Simulation summary

| compound | space group | case | functional | remark | result |
|---|---|---|---|---|---|
| Cu2CdSiSe4 | I-42m | - | DFT-r2SCAN | - | electron effective mass m* 0.11 m_e |
| AuK2Br2Cl2 | Cmmm, #65 | biaxially strained by -1.5% in the (001) plane | PET-OMAD-S (machine-learned potential) | without LO-TO splitting | highest optical phonon frequency at Γ 280 cm^-1 |
| BiVO5 | C2/c, #15 | - | DFT-r2SCAN | - | lattice parameter along the a axis 7.248 angstrom; lattice parameter b 8.917 angstrom; cell parameter along the c axis 7.473 angstrom; crystallographic density D_x 5.136 g cm⁻³; mean distance to the closest neighbouring atom 1.803 angstrom; β angle of the conventional unit cell 114.5 degrees |
| Cs3BrI2 | P-3m1, #164 | - | BLYP | - | atomic volume 59.4 Å³ per atom |
| AgLuSSe | R-3m, #166 | - | DFT-r2SCAN | - | electron effective mass m* 0.27 m_e |
| Ag2ZnIn | R3m | - | PET-MAD-S 1.6 (machine-learned potential) | - | formation energy per atom 0.03 eV/atom |
| TlKO2 | P-3m1, #164 | cell parameters taken from KInO2 | SCAN0 | - | calculated lowest direct bandgap 3.410 eV |
| PtGeSi | F-43m, #216 | - | DFT-HSE06 | - | calculated energy gap 0.00 eV |